Computed values

r2SCAN+rVV10 gives cesium cadmium gold sulfide (CsCdAuS2) [Cmme] a hole effective mass along [100] of 0.75 m_e, a hole effective mass along the b axis of 0.81 m_e and a hole mass parallel to the c-axis of 1.2 m_e.

r2SCAN+rVV10 gives rubidium gold telluride (RbAuTe) [Pmma] a hole effective mass along [100] of 0.53 m_e, a hole effective mass along the b axis of 0.59 m_e and a hole mass parallel to the c-axis of 0.76 m_e.